DFT results

r2SCAN+D3(BJ) gives BiSb$_2$Te$_3$ in P$\bar{3}$m1 a lattice constant a of 4.341 Å and a lattice constant c of 24.36 Å.
DFT (r2SCAN) predicts that Sc$_4$SiTe$_3$ in I4/mmm has a lattice constant a of 5.766 Å, a lattice constant c of 11.75 Å, a density of 5.023 g/cm³, a mean distance to the nearest neighbour of 2.787 Å and a shortest distance between two atoms of 2.615 Å.
r2SCAN+rVV10 gives ZnPbTi$_4$N$_2$ in P$\bar{6}$m2 a lattice constant a of 3.086 Å and a lattice constant c of 13.47 Å.
DFT (r2SCAN) gives Sn substituting for Si (site 1 of 3) in PtNi2Si3 in R3m (1 in 12) a lattice constant a of 3.727 Å, a lattice constant c of 20.86 Å, a mean distance from the doped site to its 10 nearest neighbours of 2.735 Å and a change in volume per atom of 2.737 %.
DFT (r2SCAN) gives Ge at the Al position (next to 6 Al, 2 Pt and 6 Ru) in Ru$_3$PtAl$_4$ in Pmmm (1/16 substitution) a lattice constant a of 3.042 Å, a lattice constant b of 4.189 Å, a lattice constant c of 8.442 Å, a mean distance from the doped site to its 14 nearest neighbours of 2.775 Å and a change in volume per atom of 0.116 %.
DFT (r2SCAN) predicts that Pb at the Sb position (next to 1 Au, 2 Pd and 1 Sb) in Pd$_3$AuSb$_8$ in R$\bar{3}$ (1/16 substitution) has a lattice constant a of 9.303 Å, a lattice constant c of 11.46 Å, a mean distance from the doped site to its 4 nearest neighbours of 2.831 Å and a change in volume per atom of 0.713 %.
DFT (r2SCAN) predicts that TaVSi$_2$P$_2$ in P4mm has a lattice constant a of 3.366 Å, a lattice constant c of 7.497 Å, a density of 6.842 g/cm³, a mean distance to the nearest neighbour of 2.486 Å and a mean distance from P to its 9 nearest neighbours of 2.701 Å.
DFT (r2SCAN) predicts that P at the As position in chalcopyrite CdGeAs$_2$ (1/16 substitution) has a lattice constant a of 5.973 Å, a lattice constant c of 11.24 Å, a mean distance from the doped site to its 4 nearest neighbours of 2.470 Å and a change in volume per atom of -0.727 %.
DFT (r2SCAN) gives Au at the Ni position (site 3 of 4) in Ni$_5$Sb$_2$ in P$\bar{1}$ (1/20 substitution) a lattice constant a of 5.495 Å, a lattice constant b of 6.099 Å and a change in volume per atom of 2.551 %.
DFT (r2SCAN) gives Sb at the Bi position in LiBaBi in P6$_3$/mmc (1/8 substitution) a lattice constant a of 5.000 Å, a lattice constant c of 9.266 Å, a mean distance from the doped site to its 3 nearest neighbours of 2.850 Å and a change in volume per atom of -0.549 %.
DFT (r2SCAN) predicts that As at the Te position (next to 3 Mg and 1 Zn) in MgZn$_2$SeTe$_2$ in P3m1 (1/18 substitution) has a lattice constant a of 4.265 Å, a lattice constant c of 10.59 Å, a mean distance from the doped site to its 4 nearest neighbours of 2.492 Å and a change in volume per atom of -1.037 %.
DFT (r2SCAN) gives Lu2O2Se in P63/mmc a lattice constant a of 3.739 Å and a lattice constant c of 13.39 Å.